With r2SCAN meta-GGA, we obtain for a (100)-oriented surface of tetragonal ordered InAs0.6Sb0.4 (space group I-4m2, tetragonal) (4.4 Å thick film) an ionization potential of 4.93 eV. Calculations on a sheet of rhombohedral ordered Mo0.75W0.25SSe (space group R3m, rhombohedral) (thickness of 2 layers) with vdW-DF (remark: doubtful) yield an ionization potential of 4.62 eV. As measured, SnS2 (P-3m1) has an ionisation energy of 6.44 eV (single crystal, 300 K, slight surface contamination, possible band bending, XPS). Calculations on a sheet of 4H-stannic sulfide (space group P6_3mc, hexagonal) (layer number N = 1) with PBEsol+D3(BJ) yield an ionization potential of 6.83 eV. With PBEsol+D3(BJ), we obtain for the (101) surface of Bi2O2Te (space group I4/mmm) (7.6 Å film) an ionization potential of 4.06 eV.